{"formula": "chalcopyrite CuGaS2", "xc": "PBE0", "calculated min. direct gap [eV]": 2.858, "lab value": "band gap = 2.4 eV"}
{"formula": "C4H3BrN2", "sg": "P21/c", "case": "at 2 GPa", "xc": "DD-r2SCANH", "calculated min. direct gap [eV]": 5.621}
{"formula": "cation-ordered rock-salt Li3NbO4", "xc": "r²SCAN", "calculated min. direct gap [eV]": 4.478}
{"formula": "Ga5Al3TeSe7", "sg": "P3m1", "case": "at 1.5 GPa", "xc": "r²SCAN", "calculated min. direct gap [eV]": 1.087}
{"formula": "Ca2PbBr6", "sg": "P-31m", "xc": "DD-r2SCANH", "calculated min. direct gap [eV]": 5.714}
{"formula": "SnPbGe4Si10", "sg": "Amm2", "case": "+1.5% biaxial strain parallel to (010)", "xc": "r2SCANh", "calculated min. direct gap [eV]": 0.957}
{"formula": "K2Cd2STeSe", "sg": "Cm", "case": "-1.5% biaxial strain in the (001) plane", "xc": "HSE", "calculated min. direct gap [eV]": 2.170, "strain energy per atom [meV/atom]": 1.452, "half-trace of the in-plane stress tensor (compression negative) [GPa]": -0.544}
{"formula": "C7H6ClN3O4S2", "sg": "P1", "xc": "HSE06+D3(BJ)", "calculated min. direct gap [eV]": 4.560}
{"formula": "Ca2ZnO2I2", "sg": "C2/m", "xc": "HSE", "calculated min. direct gap [eV]": 4.308, "50th-percentile optical transition energy [eV]": 7.692}
{"formula": "CuPN2", "sg": "I-42d", "xc": "GW (G0W0@HSE06)", "calculated min. direct gap [eV]": 3.728}
{"formula": "C3H7NO2", "sg": "P-1", "xc": "HSE06+D3", "calculated min. direct gap [eV]": 7.474}
{"formula": "ordered Ge0.875Si0.125", "sg": "Cm", "case": "+2.25% strain along [100], no Poisson relaxation", "xc": "LDA", "calculated min. direct gap [eV]": 0.334}
{"formula": "In4Al3Sb7", "sg": "R3m", "xc": "r²SCAN", "calculated min. direct gap [eV]": 0.563}
{"formula": "CBr3F3Ge", "sg": "C2/m", "case": "on the lattice of CCl3F3Ge", "xc": "HSEsol", "calculated min. direct gap [eV]": 4.654, "reciprocal of the direction-averaged inverse hole effective mass [mₑ]": 1.751}
{"formula": "KBaAs", "sg": "P-62m", "case": "using the KBaSb cell parameters", "xc": "MN12-SX", "calculated min. direct gap [eV]": 0.847, "reciprocal of the direction-averaged inverse hole effective mass [mₑ]": 0.492}
{"formula": "alpha-CF4", "sg": "C2/c", "xc": "mBEEF", "calculated min. direct gap [eV]": 9.973}
{"formula": "Al4CN2O", "sg": "I-42m", "xc": "HSE", "calculated min. direct gap [eV]": 3.612, "Hill shear modulus [GPa]": 109.3, "Young's modulus (Voigt–Reuss–Hill average) [GPa]": 275.0, "elastic constant C11 [GPa]": 257.7, "elastic constant C12 [GPa]": 159.8, "elastic constant C13 [GPa]": 144.2}
{"formula": "CdBi2S4", "sg": "R-3m", "case": "-1.5% strain applied along the [1-100] axis", "xc": "PBEsol+D3(BJ)", "calculated min. direct gap [eV]": 0.548}
{"formula": "Bi2InO4F", "sg": "C2/m", "case": "-0.8% biaxial strain parallel to (001)", "xc": "r²SCAN", "calculated min. direct gap [eV]": 2.777}
{"formula": "P4S9", "sg": "P21/c", "xc": "DD-r2SCANH", "calculated min. direct gap [eV]": 4.202}
{"formula": "ZnMgAsO4F", "sg": "C2/c", "xc": "HSE", "calculated min. direct gap [eV]": 4.760}
{"formula": "α-quartz GeO2", "sg": "P3_121", "case": "+0.75% strain applied along the [1-100] axis", "xc": "HSE", "calculated min. direct gap [eV]": 5.613, "lab value": "unstrained GeO2 (hexagonal, quartz type, P3121): band gap = 6.6 eV"}
{"formula": "CdGa2S2Se2", "sg": "P1", "case": "using the MnGa2S2Se2 cell parameters", "xc": "GW (G0W0@r2SCAN)", "calculated min. direct gap [eV]": 3.143}
{"formula": "C16H4I4N4", "sg": "P-1", "xc": "CAM-B3LYP+SOC", "calculated min. direct gap [eV]": 4.780}